| crystal | case | functional | remark | log10 of the uptake rate on W(110) over that on nitrided HfO2 (150 °C) | log10 of the uptake rate on W(110) over that on nitrided HfO2 (250 °C) | log10 of the uptake rate on W(110) over that on nitrided HfO2 (350 °C) |
|---|---|---|---|---|---|---|
| bare W(110) versus aminated monoclinic HfO2(001), with 3.8 bridging NH2 and 3.8 bridging OH per nm² | initial uptake of tetrakis(dimethylamido)hafnium with no inhibitor, precursor at 10 Pa | transition-state theory on optB88-vdW//r2SCAN+rVV10 (no better than guessing on published processes) | r2SCAN+rVV10 missed its lab check on sticking probabilities; first steps on ideal surfaces, not a film's selectivity; the slab has a lower form; this approach missed its lab check on selectivity; uptake on W(110) may be too high | 0.0 | 0.1 | 1.2 |